{"compound": "C₁₈H₁₆BrN", "space_group": "No. 2", "method": "r2SCAN+rVV10 shifted to the HSE06 gap", "long-wavelength refractive index": 1.82, "optical dielectric constant": 3.30, "index of refraction at 589 nm": 1.87, "long-wavelength birefringence": 0.328, "optical anisotropy Δn (589 nm)": 0.373, "Vd": 23}
{"compound": "C₁₀H₁₀N₄", "space_group": "No. 2", "method": "HSE06", "theoretical direct gap Eg^dir [eV]": 3.78, "theoretical electronic band gap Eg with SOC included [eV]": 3.67}
{"compound": "La₂Pd₄GaSn₃", "space_group": "No. 115", "method": "r2SCAN", "Sn 5p contribution to N(EF) in states per eV per Sn atom": 0.54}
{"compound": "Lu₅Ge₃O", "space_group": "No. 140", "method": "r2SCAN", "4p orbital population per Ge atom (occupied states)": 3.2, "germanium 4p band centre (filled states only, Fermi level at zero) [eV]": -2.62, "2p orbital population per O atom (occupied states)": 4.8, "oxygen 2p band centre (filled states only, Fermi level at zero) [eV]": -6.47}
{"compound": "Tl₃Ce₂PuS₆", "space_group": "No. 12", "method": "HSE06", "theoretical band-gap energy [eV]": 2.52}
{"compound": "Ho₂RhGe₂", "space_group": "No. 12", "method": "r2SCAN", "4p orbital population per Ge atom (occupied states)": 3.0, "germanium 4p band centre (filled states only, Fermi level at zero) [eV]": -2.96}
{"compound": "Li₃Sr₂USe₆", "space_group": "No. 12", "method": "r2SCAN+rVV10", "density-of-states mass of conduction electrons [m_0]": 13, "effective DOS Nc (T = 300 K) [cm^-3]": 1.2e+21, "energy of the next same-spin conduction band above the lowest conduction band [eV]": 0.00, "mdh* [m_0]": 24, "effective DOS Nv (T = 300 K) [cm^-3]": 2.9e+21, "separation of the two highest valence bands in the VBM spin channel [eV]": 0.10}
{"compound": "Ba₆HgTe₃I₂", "space_group": "No. 12", "method": "r2SCAN+rVV10", "magnetization M [μB per atom]": 0.00}